{"compound": "wurtzite AlN alloyed with Ca and Si at 8.33% and 8.33% of the cation sites, respectively", "system": "unstressed, disorder represented by a single Al40Ca4Si4N48 quasirandom cell", "method": "HSE", "remark": "this method missed its lab check", "calculated energy band gap (counting any defect levels) [eV]": 4.40}
{"compound": "ZrMoP", "space_group": "No. 189", "system": "crystal structure from r2SCAN", "method": "PBEsol + Boltzmann transport with a constant mean free path", "remark": "not checked against measurements", "three-axis average of the transverse orbital MR at a field-mean free path product of 100 T nm [%]": 3.5, "three-axis average of the transverse orbital MR at a field-mean free path product of 1000 T nm [%]": 74, "orbital contribution to the longitudinal magnetoresistance at Bλ = 100 T nm, averaged over x, y and z [%]": 1.8, "orbital contribution to the longitudinal magnetoresistance at Bλ = 1000 T nm, averaged over x, y and z [%]": 30}
{"compound": "α-cristobalite SiO2 cut along the (101) plane and hydroxylated to 4.9 Q³ Si–OH groups per nm²", "system": "etch step (*O)2SnF2 + HF(g) → (*O)SnF3···*OH (HF adding across the Sn-O back bond; once the site has reacted with 1 HF; Sn in place of the reacting Si atom; the site also has a dative bond to *OH), 1.63 nm² surface cell", "method": "r2SCAN+rVV10", "Sn-F distance at the transition state (a bond that the reaction forms) [Å]": 2.16, "O-H distance at the transition state (a bond that the reaction forms) [Å]": 1.26, "scissile F–H bond length in the transition structure [Å]": 1.12, "lower-bound value of the transition structure's imaginary frequency [cm^-1]": 416}
{"compound": "formation of MoH(NH2)I4 from MoI4 and NH3 by gas-phase oxidative addition", "method": "transition-state theory with Eckart tunneling on CCSD(T)//ωB97X-D3(BJ)", "remark": "the same calculation in ωB97M-V missed its lab check on rates; needs a change of spin, so may be far slower; may be far slower at low pressure; its basis overbinds saddles with such heavy atoms, so the barrier is probably too low", "base-10 logarithm of the bimolecular rate constant in cm³ molecule⁻¹ s⁻¹ for the singlet path at 100 °C in the high-pressure limit": -32.8, "base-10 logarithm of the bimolecular rate constant in cm³ molecule⁻¹ s⁻¹ for the singlet path at 200 °C in the high-pressure limit": -28.7, "base-10 logarithm of the bimolecular rate constant in cm³ molecule⁻¹ s⁻¹ for the singlet path at 300 °C in the high-pressure limit": -26.0, "base-10 logarithm of the bimolecular rate constant in cm³ molecule⁻¹ s⁻¹ for the singlet path at 400 °C in the high-pressure limit": -24.0}